{"compound": "CdLu3N", "space_group": "Pm-3m", "method": "PBEsol+SOC", "density of states within about 0.2 eV of the Fermi level [states/eV per atom]": 0.815}
{"compound": "Ti3MoNi2", "space_group": "P4/mmm", "method": "WC", "remark": "doubtful: it includes the strain energy of another functional's geometry", "formation energy [eV/atom]": -0.3}
{"compound": "Cd3HgSb4As4", "space_group": "R3m", "system": "biaxial ε∥ = +3%, (0001) plane", "method": "CHGNet 0.3.0 (machine-learned potential)", "remark": "doubtful: it relaxed to a cell whose proportions differ from the given one's by over 8%", "energy relative to the unstrained cell [meV/atom]": 2.003, "mean in-plane stress, positive in tension [GPa]": 0.385}
{"compound": "RbLi2BiBr3Cl3", "space_group": "P1", "system": "biaxial ε∥ = +1%, (100) plane", "method": "PBEsol", "static dielectric constant": 9}
{"compound": "Rb2KTeH", "space_group": "P4/mmm", "system": "+3% axial strain in the [100] direction", "method": "r2SCAN", "theoretical band gap [eV]": 2.8}
{"compound": "SiTe", "space_group": "Cmc21", "method": "optB88-vdW", "lowest optical phonon at the zone centre (negative if imaginary) [cm⁻¹]": 55.97}
{"compound": "InGaO3", "space_group": "Pcca", "method": "r2SCAN+D3(BJ)-ATM", "lowest optical phonon at the zone centre (negative if imaginary) [cm⁻¹]": 74.44, "mean electronic relative permittivity": 4.183, "long-wavelength refractive index (mean over directions)": 2.045}
{"compound": "AcZn2PN4", "space_group": "I-42m", "system": "biaxial ε∥ = +0.75%, (100) plane", "method": "r2SCAN", "energy relative to the unstrained cell [meV/atom]": 0.989, "mean in-plane stress, positive in tension [GPa]": 1.671}